NbCoB3 (Cmcm)
functional: DFT-r2SCAN
Re(ε) at 633 nm: 0.96
imaginary part of the dielectric function at 633 nm: 26

Hf3TiC2As2 (P3m1)
functional: DFT-r2SCAN
Re(ε) at 633 nm: 7.2
imaginary part of the dielectric function at 633 nm: 14

Au5Zn4In (P4/mmm)
functional: DFT-r2SCAN
Re(ε) at 633 nm: -21
imaginary part of the dielectric function at 633 nm: 21

Hf4InGe7 (I-4m2)
functional: DFT-r2SCAN
Re(ε) at 633 nm: 7.9
imaginary part of the dielectric function at 633 nm: 30

FePt4 (R-3m)
functional: DFT-r2SCAN
Re(ε) at 633 nm: -18
imaginary part of the dielectric function at 633 nm: 23

Sc3N2S (P-3m1)
functional: DFT-r2SCAN
Re(ε) at 633 nm: -0.20
imaginary part of the dielectric function at 633 nm: 3.0

SrPtSn3 (I4mm)
functional: DFT-r2SCAN
Re(ε) at 633 nm: 2.4
imaginary part of the dielectric function at 633 nm: 23

YSc2Zn (Immm)
functional: DFT-r2SCAN
Re(ε) at 633 nm: 0.48
imaginary part of the dielectric function at 633 nm: 15